Computed values

Compound; Symmetry; Case; Functional; Remark; Result
(110)-oriented Zn2PdO4 surface; P4122; -; r2SCAN; -; ionization potential (IP) 6.04 eV
Sc8ZrN9; I4/mmm; -; r2SCAN; -; bulk modulus B0 220 GPa
Mg7MoSn8Sb16; P-4; -; r2SCAN+rVV10; -; bulk modulus B0 43 GPa
skippenite (Bi2TeSe2); R-3m; -; r2SCAN+rVV10; -; bulk modulus B0 33 GPa
SrCa2CdO4; R-3m; -; HSE06 with spin-orbit coupling where it matters, over all directions; -; me* 0.52 mₑ
Ba4Ti2O7(O2); P4/nmm; -; r2SCAN+rVV10; -; "rigidity modulus 55 GPa; elastic modulus (E) 143 GPa"
strontium lutetium oxide; Cmcm; -; r2SCAN; -; "density ρ 8.45 g cm⁻³; decomposition energy (negative if stable) 33 meV/atom; cohesive energy Ec 6.72 eV atom⁻¹"
TiGaSb; P4/nmm; -; r2SCAN; -; "rigidity modulus 49 GPa; elastic modulus (E) 126 GPa"
Ca11LaCd10As9Se9; Cm; -; r2SCAN+rVV10; -; atomic volume 25.4 Å^3/atom
TiNiPd2; Cmcm; -; r2SCAN; -; ΔHf -0.56 eV atom⁻¹
Ti11GeSi4; I422; -; r2SCAN; -; ΔHf -0.62 eV atom⁻¹
SrCaLaTaO6; P21; -; HSE06; -; ΔHf -3.27 eV atom⁻¹
B3AsP2; P3m1; -; r2SCAN; -; "density ρ 3.80 g cm⁻³; decomposition energy (negative if stable) 44 meV/atom; cohesive energy Ec 5.01 eV atom⁻¹"
Bi3ThGe5BO18; P1; -; r2SCANh; -; atomic volume 14.1 Å^3/atom
BaAu2Sn; P63/mmc; -; r2SCAN; -; ΔHf -0.61 eV atom⁻¹
Hf5Os6Ga2; I4/mmm; -; PBEsol; -; atomic volume 16.1 Å^3/atom
Li3Mg2Zn2NbS8; P-4; interstitial Cu; SCAN; -; change in total magnetization of the cell upon insertion of one Cu atom 1 μ_B
Ti8O15; C2/m; (010) surface; r2SCAN; -; E_surf 0.82 J/m2
(118)-oriented ZrIn2 surface; I41/amd; -; r2SCAN; -; E_surf 1.06 J/m2
Pt5SnP; P4/mmm; -; r2SCAN; -; net magnetic moment μ 0.00 μB/atom
Cu2BeSnTe4; I-4; (121) surface; r2SCAN+rVV10; may be polar; E_surf 0.58 J/m2
(111)-oriented Lu2O(CO3)2 surface; P42/m; -; r2SCAN+rVV10; -; E_surf 0.57 J/m2
(001)-oriented KIr4GaAl2Ge surface; P4/nmm; -; r2SCAN+rVV10; -; E_vac − EF 2.17 eV
Ba4O(O2)3; P4mm; -; PBE0; -; "calculated smallest direct band-gap energy Eg,dir 4.41 eV; density ρ 5.60 g cm⁻³; decomposition energy (negative if stable) 0 meV/atom"
BiFeCl4; P4/nnc; -; r2SCANh; -; net magnetic moment μ 0.00 μB/atom
Ba3LaZr4Sb4; P4/nmm; -; r2SCAN; -; "rigidity modulus 16 GPa; elastic modulus (E) 39 GPa"
AgMg2InTe4; I-42m; -; r2SCAN+rVV10; -; bulk modulus B0 41 GPa
ordered Ba0.5Sr0.5SiN2; Cmc21; -; G0W0@r2SCAN; -; calculated G₀W₀ quasiparticle band gap 4.55 eV
RuZn3; I4/mmm; -; r2SCAN; -; bulk modulus B0 153 GPa
Ir36Zn21Al12Si3H; Cm; no spin; r2SCAN; -; "density ρ 14.93 g cm⁻³; cohesive energy Ec 5.32 eV atom⁻¹; N(EF) 0.209 per eV per atom"
V2W2O11; C2/m; -; r2SCAN; -; "percentage area of the main crystallographic form in the equilibrium habit 48 %; degree of sphericity of the equilibrium crystal habit 0.71"
Fe4ZnC2; Pnma; -; r2SCAN; -; "density ρ 7.40 g cm⁻³; decomposition energy (negative if stable) 235 meV/atom; cohesive energy Ec 4.82 eV atom⁻¹; N(EF) 0.49 per eV per atom"